Calculated properties

[HSE06 on r2SCAN geometries] amorphous oxide with a metal composition of In:Ga:Zn = 3:1:2, H atom (neighbours Zn at 1.70 Å (which has 3 O), Zn at 1.92 Å (3 O), Ga at 2.00 Å (4 O); nearest O at 2.57 and 2.68 Å) at an O vacancy holding two H (charge +2; as one H on metal and a hydroxyl; the missing O was bonded to 1 In, 1 Ga and 2 Zn; nearest metals Zn at 1.7 Å, Ga at 2.0 Å, Zn at 2.1 Å, In at 3.0 Å and Ga at 3.4 Å) (remark: such values missed their lab check, which had only other elements; a learned potential made the glass; includes a lasting rearrangement of the glass): ²H quadrupole coupling C_Q (eQV_zz/h) = 0.045 MHz, quadrupolar asymmetry = 0.89
[LAK on r2SCAN geometries] amorphous InGaZnO4, H atom (neighbours Zn at 1.66 Å (which has 3 O), Zn at 1.69 Å (3 O); nearest O at 2.62 and 2.89 Å) at interstitial H (charge -1; as H on metal; nearest metals Zn at 1.7 Å, Zn at 1.7 Å, Ga at 2.8 Å, Zn at 3.4 Å and Ga at 3.5 Å) (remark: such values missed their lab check, which had only other elements; a learned potential made the glass; usually not the lowest form at this charge; includes a lasting rearrangement of the glass): ²H quadrupole coupling C_Q (eQV_zz/h) = 0.064 MHz, quadrupolar asymmetry = 0.45
[HSE06 on r2SCAN geometries] amorphous oxide with a metal composition of In:Ga:Zn = 1:3:2, H atom (of a hydroxyl; nearest O at 0.971 and 2.12 Å; its O has Zn at 2.08 Å (which has 5 O), In at 2.27 Å (6 O), In at 2.32 Å (6 O)) at interstitial H (charge +1; as a hydroxyl; nearest metals Zn at 2.4 Å, In at 2.5 Å, In at 2.8 Å, Ga at 2.9 Å and Zn at 2.9 Å) (remark: such values missed their lab check, which had only other elements; a learned potential made the glass): ²H quadrupole coupling C_Q (eQV_zz/h) = 0.288 MHz, quadrupolar asymmetry = 0.04
[r2SCAN] amorphous InGaO_x (In/Ga = 1/1), H atom (of a hydroxyl; nearest O at 0.982 and 1.73 Å; its O has Ga at 2.04 Å (which has 5 O), In at 2.09 Å (6 O)) at interstitial H (charge +1; as a hydroxyl; nearest metals In at 2.7 Å, Ga at 2.7 Å, In at 2.7 Å, Ga at 2.8 Å and In at 2.9 Å) (remark: such values missed their lab check, which had only other elements; a learned potential made the glass; includes a lasting rearrangement of the glass): ²H quadrupole coupling C_Q (eQV_zz/h) = 0.234 MHz, quadrupolar asymmetry = 0.06